DFT results

At the DFT-PBEsol level, Hf2FeCoNi5 (P-1) shows a DOS within ~0.4 eV of EF of 0.993 states/eV per atom, a spin polarization near the Fermi level of -21.20 %, a largest on-site spin moment of 1.862 μ_B and an energy of mixing ΔE_mix (reference states: Hf2FeCo6 and Hf2FeNi6, both in space group C2/m) of -15.47 meV/atom.